Crystal, Symmetry, Method, k_film(365 nm), Refractive index n of the film at 365 nm
Sc3TiRh4AsTe3, P-42m, "r2SCAN with the gap of HSE06, with independent particles", 2.45, 3.77